Computed values

Mg4IrAuIn2 (P-6m2) by DFT-PBEsol => heat of formation -0.33 eV per atom
Ag4SiGeS6 (Cm) by PET-OMat-S (machine-learned potential) => bulk elastic modulus 52 GPa
NbIr (Cmcm) by DFT-PBEsol => heat of formation -0.49 eV per atom
Ca2Ge4AsP3 (Pm), strained +6.75% in shear between [010] and [001] by r2SCAN+rVV10 => average nearest-neighbor distance 2.542 Å, shortest bond length from Ca to its first coordination sphere 2.788 Å, maximum distance from Ca to its first-shell neighbors 3.051 Å